Computed values

MoH2Cp2 adsorbed on Mo(110) was studied in RPBE//rev-vdW-DF2 (remark: the same calculation in rev-vdW-DF2 missed its lab check on binding energies; some starts fell apart, so it may be short-lived), where its harmonic free energy of adsorption at 10 Pa (200 °C) equals 0.42 eV, its harmonic free energy of adsorption at 10 Pa (300 °C) equals 0.72 eV and its harmonic free energy of adsorption at 10 Pa (400 °C) equals 1.00 eV.

Within rev-vdW-DF2, SiCl3N(CH3)2 adsorbed on Si-terminated Mo3Si(110) (remark: this method missed its lab check on binding energies; an adsorbed state has a lower form, perhaps behind a barrier) is found to have a harmonic free energy of adsorption at 10 Pa (200 °C) of 0.56 eV, a harmonic free energy of adsorption at 10 Pa (300 °C) of 0.83 eV and a harmonic free energy of adsorption at 10 Pa (400 °C) of 1.10 eV.